Computed values

tetragonal Ga8NiMg2 [P4/mmm], neutral V_Ga center (site 1 of 3), 33-atom cell | DFT (PBEsol) | density of states within about 0.4 eV of the Fermi level: 0.352 states/eV per atom
Sr12AgPt3 [R-3] | DFT (r2SCAN) | density of states within about 0.4 eV of the Fermi level: 0.703 states/eV per atom | energy of mixing from Sr3Pt and Sr3Ag in the R-3c structure: -4.688 meV/atom
hexagonal Pd3Pt3Ge2Si [P-6] | MVS | density of states within about 0.4 eV of the Fermi level: 0.213 states/eV per atom
tetragonal ZnPd3Sc4 [P4/mmm] | WC | density of states within about 0.4 eV of the Fermi level: 0.753 states/eV per atom
Zr6CN2 [P-31m], neutral C interstitial, 27-atom cell | DFT (LDA) | density of states within about 0.4 eV of the Fermi level: 0.678 states/eV per atom
tetragonal Au4MgSr2Si3 [P-4m2], Ge_Si center (4-fold site), 1 in 12 | BEEF-vdW | density of states within about 0.4 eV of the Fermi level: 0.391 states/eV per atom
hexagonal Sn2In3IrLa3 [P-62m] | vdW-DF | density of states within about 0.4 eV of the Fermi level: 0.441 states/eV per atom
tetragonal ZnPd7As2Te2 [I4/mmm], neutral V_Pd center (10-fold site), 24-atom cell | MS-B86bl | density of states within about 0.4 eV of the Fermi level: 0.421 states/eV per atom
monoclinic Mo10Ta [C2/m], neutral V_Mo center (site 4 of 5), 33-atom cell | DFT (r2SCAN) | density of states within about 0.4 eV of the Fermi level: 0.602 states/eV per atom
rhombohedral Ni7Ti6 [R-3m], neutral V_Ti center (15-fold site), 52-atom cell | GAM | density of states within about 0.4 eV of the Fermi level: 1.186 states/eV per atom
hexagonal Nb3AsSe3 [P63/m], Sn_As center, 1 in 4 | GFN1-xTB (tight binding) | density of states within about 0.4 eV of the Fermi level: 1.401 states/eV per atom
hexagonal ZrLa3Sb5 [P63/mcm] | HISS | density of states within about 0.4 eV of the Fermi level: 0.276 states/eV per atom
PtCuAl2 [Fm-3m], neutral Pt-on-Cu antisite, 32-atom cell | DFT (PBEsol) | density of states within about 0.4 eV of the Fermi level: 0.228 states/eV per atom
trigonal ordered Hf0.5Zr0.5O [P321] | DFT (r2SCAN) | density of states within about 0.4 eV of the Fermi level: 0.042 states/eV per atom | energy of mixing from ZrO and HfO in the P-62m structure: 1.873 meV/atom
Mo3Zn [Pm-3n], neutral Mo vacancy, 32-atom cell | DFT (r2SCAN) | density of states within about 0.4 eV of the Fermi level: 0.680 states/eV per atom
Nb2RhAl3 [P63/mmc], neutral Nb-on-Rh antisite, 36-atom cell | DFT (PBEsol) | density of states within about 0.4 eV of the Fermi level: 0.625 states/eV per atom
AlNb2C MAX phase [P63/mmc], Au_Nb center, 1 in 16 | r2SCAN+rVV10 | density of states within about 0.4 eV of the Fermi level: 0.363 states/eV per atom
Cu3Au-type Pt3V | optPBE-vdW | density of states within about 0.4 eV of the Fermi level: 1.066 states/eV per atom | spin polarisation near the Fermi level: 64.38 % | largest spin moment on one atom: 1.416 μB; vs experiment: Pt3V (phase not stated): ordered moment 1 μB (for V, 1.7 K, atomically ordered)
RhNiP [P31m] | r2SCAN+SOC | density of states within about 0.4 eV of the Fermi level: 0.435 states/eV per atom
cubic SnScBa2O6 [Fm-3m], Bi_Sn center, 1 in 4 | DFT (PBEsol) | density of states within about 0.4 eV of the Fermi level: 0.647 states/eV per atom
tetragonal In5Co (100) surface [I4/mcm], 10.4 Å film | DFT (PBEsol) | density of states within about 0.4 eV of the Fermi level: 0.646 states/eV per atom
IrRuCo2Ni4Al8 [Fmm2] | MS-B86bl (remark: doubtful: the average over energy may be far from the value at the Fermi level itself, and can even change the other way) | density of states within about 0.4 eV of the Fermi level: 0.354 states/eV per atom
orthorhombic AlMnSc [Imma], neutral Mn_Al center, 36-atom cell | hybrid DFT (HSE06) | density of states within about 0.4 eV of the Fermi level: 0.580 states/eV per atom | spin polarisation near the Fermi level: -30.86 % | net spin moment of the cell: 41.09 μB | largest spin moment on one atom: 3.781 μB
CoPtO2 delafossite | r2SCAN+SOC | density of states within about 0.4 eV of the Fermi level: 0.164 states/eV per atom
hexagonal CuCaSb [P63/mmc] | DFT (LDA) | density of states within about 0.4 eV of the Fermi level: 0.166 states/eV per atom
Chevrel-phase Mo6YS8, neutral Y_Mo center, 30-atom cell | r2SCAN+rVV10 (remark: doubtful: the average over energy may be far from the value at the Fermi level itself, and can even change the other way) | density of states within about 0.4 eV of the Fermi level: 0.223 states/eV per atom
monoclinic Ga2Ba4O [P21/m], neutral V_Ga center (7-fold site), 28-atom cell | DFT (LDA) | density of states within about 0.4 eV of the Fermi level: 0.774 states/eV per atom
CoGa5 [I4/mcm] | hybrid DFT (HSE06) | density of states within about 0.4 eV of the Fermi level: 0.256 states/eV per atom
orthorhombic Nb3CaO6 [Immm], Se_O center (site 3 of 3), 1 in 24 | DFT (LDA) | density of states within about 0.4 eV of the Fermi level: 0.348 states/eV per atom
tetragonal In2Pd9Y [P4/mmm], neutral V_In center, 24-atom cell | hybrid DFT (HSE06) | density of states within about 0.4 eV of the Fermi level: 0.586 states/eV per atom
trigonal TaGe2 [P3212] | r2SCAN+rVV10 | density of states within about 0.4 eV of the Fermi level: 0.300 states/eV per atom
CaRu2Zn2B [P4/mmm], neutral B vacancy, 24-atom cell | DFT (PBEsol) | density of states within about 0.4 eV of the Fermi level: 0.819 states/eV per atom